Simulation summary

amorphous In-Ga-Zn oxide (In:Ga:Zn = 4:1:1), O atom (neighbours In at 2.04 Å (which has 6 O), In at 2.07 Å (5 O), In at 2.18 Å (6 O)), defect-free, quenched sample 6 / r2SCAN (remark: not checked against measurements; a learned potential made the glass) / initial-state O 1s binding-energy shift (relative to its element's mean in the defect-free film): -0.25 eV
amorphous In-Ga-Zn oxide (In:Ga:Zn = 2:3:1), O atom (bonded to 2 In and 1 Ga; to 2 In, 1 Ga and 1 Zn without the defect; 3.06 Å from the defect) at an O vacancy (charge +2; the missing O was bonded to 1 In and 2 Ga; nearest metals Ga at 2.2 Å, In at 2.2 Å, Ga at 2.8 Å, Zn at 3.0 Å and In at 3.1 Å) / r2SCAN (remark: not checked against measurements; a learned potential made the glass; without the cell's charged background, about 0.2 eV higher per unit of positive charge; with the core hole its sign may differ) / initial-state O 1s binding-energy shift (relative to its element's mean in the defect-free film): -0.39 eV / initial-state O 1s binding-energy shift (relative to the same atom without the defect): -0.23 eV